First-principles data

Compound	System	Method	Remark	Relaxation volume [Å³]	Slope of the formation energy with tensile biaxial strain in the (001) plane [meV/%]	Slope of the formation energy with tensile strain under uniaxial stress along [100] [meV/%]
C54 titanium disilicide	substitutional Al on the Si site	RPBE	not checked against measurements	3.7	-39	-21